DFT results

Crystal	System	Functional	Remark	Transition level above valence band of ZnO (+2/+1) [eV]	Transition level above valence band of ZnO (+2/0) [eV]
O vacancy in the interfacial region between an amorphous Al₂O₃ film and the ZnO(112̄0) substrate	at a depth of 1.7 Å in amorphous Al₂O₃ from interface 1, 3-fold coordinated by Al	DFT (r2SCAN)	one site in one model; one charge is only metastable; a nearby site is lower; a lower state of another sort isn't counted; a lower structure may be missing; the same calculation in HSE06 missed its lab check	2.68	2.29